{"formula": "amorphous MoO3 with 4.1 OH per nm² (a model of molybdenum's native oxide) versus amorphous SiO2 with 4.1 OH per nm²", "case": "initial uptake of tricarbonyl(trimethylenemethane)ruthenium after the inhibitor 3-hexyne (100 Pa; a layer with a one-molecule gap in each cell wherever it stays), precursor at 10 Pa", "xc": "transition-state theory on r2SCAN+rVV10 (no better than guessing on published processes)", "remark": "this method missed its lab check on sticking probabilities; first steps on ideal surfaces, not a film's selectivity; one patch of a glass that a learned potential made; the limits are for a further step that takes 1 s or no time; the reference surface relaxed to a lower form; the slab has a lower form; this approach missed its lab check on selectivity; uptake on oxidised Mo is rough", "lower bound on log₁₀(r_Mo,ox/r_SiO2) for oxidized Mo at 250 °C": -8.2, "lower bound on log₁₀(r_Mo,ox/r_SiO2) for oxidized Mo at 350 °C": -7.3, "upper limit of lg(R_Mo,ox/R_SiO2) at T = 250 °C": -5.5, "upper limit of lg(R_Mo,ox/R_SiO2) at T = 350 °C": -2.5}